Calculated properties

Crystal	Space group	Case	Method	Remark	Result
(1 0 0)-oriented Ti₄NbGa₃ surface	I4/mcm	10.1 Å thick	PBEsol	-	magnetization M 0.17 μ_B/atom
Pd2Ni3GeSi3	Amm2	(010) surface, 21.5 Å film	PBEsol	-	mean NN distance 2.368 Å; z_max − z_min of the slab's atomic positions 20.47 Å; minimum interatomic distance 2.238 Å
ScMoO4F	C2/m	(001) surface, 14.8 Å film	r2SCAN+D3(BJ)	-	surface energy γ 0.55 J/m^2
Al₆C₃N₂	R-3m	vanadium at the Al position (next to 1 N), site fraction 1/24	PBEsol	doubtful: the moment doesn't fit the electron count, so bands are partly filled on this k-mesh	cell spin magnetic moment 2.128 Bohr magnetons; largest on-site spin moment 1.317 Bohr magnetons
iron(II) tantalate	C2/m	-	PBEsol	-	Debye temperature (elastic) 374.6 K
(10-10)-oriented Zr₃Ti₃Ge₂Si surface	P-62m	18.2 Å thick	optPBE-vdW	doubtful: it includes the strain energy of another functional's geometry	surface energy γ 2.18 J/m^2
Ni9ZnSi2	P4/mmm	neutral Zn-on-Si antisite, 48-atom cell, from the pure elements	r2SCAN+rVV10	doubtful: it includes the strain energy of another functional's geometry	ΔEf 1.35 eV
SrCaSb	I4/mmm	Sn substituting for Sb, 1 in 10	PBEsol	-	cell spin magnetic moment 1 Bohr magnetons; largest on-site spin moment 0.030 Bohr magnetons
(1 1 0)-oriented B2 iron monosilicide surface	-	9.7 Å thick	PBEsol	-	WF 5.03 eV
manganese aluminum	Pm-3m	Li at the Al position (Li_{Al}), site fraction 1/16	PBEsol+DMFT	-	max. long-lived d moment (PM state) 2.329 Bohr magnetons; largest instantaneous d-shell moment m_inst 2.786 Bohr magnetons
(10-10)-oriented Zn₃S₂Se surface	P31m	17.3 Å thick	LDA	-	electron affinity (EA) 4.07 eV
Sr₂Ca₂Sn₃PbTe₈	C2/m	-	PET-OMAD-S (machine-learned potential)	-	ΔEf -0.95 eV per atom